Calculated properties

HSE06-D3(BJ)//r2SCAN+rVV10 gives the etch step *AlCl + Cl2(g) → *AlCl-Cl + Cl (on 1 Al), where Cl is shared with Al (Cl2 splitting its Cl-Cl bond; once the site has reacted with 1 Cl2) on pristine AlN(10-10) (periodic slab with a lateral area of 0.93 nm²) (remark: not checked against measurements; a higher saddle may lie on the way; a lower path may exist; a spin crossing wasn't calculated; its electronic state is in doubt; the product is barely a minimum; the saddle covers only a later part of the step; the saddle covers only part of the step) a reverse barrier of 0.02 eV.